First-principles data

MACE-MPA-0 (machine-learned potential) predicts that AuCsICl₂ [Fmmm, no. 69] has a formation energy from the elements of -1.07 eV/atom.

DFT-LDA gives a two-dimensional crystal of ordered W₀.₅Mo₀.₅SeTe [Pmn2₁, no. 31] (1 monolayer) (remark: doubtful: it includes the strain energy of another functional's geometry) a formation energy from the elements of -0.30 eV/atom.

PET-MAD-S 1.6 (machine-learned potential) gives ordered Sn₀.₅Ge₀.₅BiSbTe₄ [C2/m, no. 12] a formation energy from the elements of -0.02 eV/atom.

DFT-LDA gives a sheet of MoSeTe [R3m] (1 layer) a formation energy from the elements of -0.38 eV/atom.

PBE+D3(BJ) predicts that LaLuTe₆ [Amm2, no. 38] has a formation energy from the elements of -0.98 eV/atom.

r²SCAN+rVV10 predicts that Sn₈ZnNi [C222, no. 21] (remark: doubtful: it includes the strain energy of another functional's geometry) has a formation energy from the elements of 0.06 eV/atom.

RPBE gives CrMoSi₂ [P2₁, no. 4] (remark: doubtful: it includes the strain energy of another functional's geometry) a formation energy from the elements of -0.22 eV/atom.

PET-OMat-S (machine-learned potential) gives Ni₂MoFe₂ [C2/m, no. 12] a formation energy from the elements of 0.07 eV/atom.